Computed values

At the r2SCAN on r2SCAN+rVV10 geometries level, intact adsorbed HfBr4 on amorphous SiO2 with 4.1 OH per nm² (coverage 0.69 per nm²) (remark: one small patch, and a learned potential made the glass; the surface is metastable, as it has a lower form) shows a shift of the vacuum level by the adsorbate (relative to the adsorbate-free surface) of 0.61 eV.
According to CCSD(T)//ωB97X-D3(BJ), the gas-phase ion-pair formation e⁻ + SiF3(NMe2) → SiF3⁻ + NMe2⁺ + e⁻ (remark: not checked against measurements; a ground state's spin is unsure; the ion is taken intact, though it has a lower isomer) has a thermochemical threshold energy at 0 K of 11.16 eV.
At the optB88-vdW on rev-vdW-DF2 geometries level, an ordered monolayer of the carboxylic acid C13H23F3O2 (R-COOH → RCOO* + ½ H2, R = 12,12,12-trifluorododecyl) on bare Cu(111) (4.55 molecules per nm², 1 per cell) (remark: not checked against measurements) shows a reaction energy per molecule (from the uncoated surface and the gas, negative if favourable) of -2.14 eV.
At the r²SCAN level, an O atom (bonded to 3 Ga; 3.32 Å from the defect) at interstitial H (charge +1; as a hydroxyl; nearest metals Ga at 2.4 Å, Ga at 2.5 Å, In at 2.5 Å, Ga at 2.8 Å and Ga at 2.9 Å) in amorphous indium-gallium oxide (1:5 In:Ga) (remark: not checked against measurements; a learned potential made the glass; without the cell's charged background, about 0.2 eV higher per unit of positive charge; with the core hole its sign may differ) shows an initial-state O 1s binding-energy shift (relative to its element's mean in the defect-free film) of 0.28 eV and an initial-state O 1s binding-energy shift (relative to the same atom without the defect) of 0.38 eV.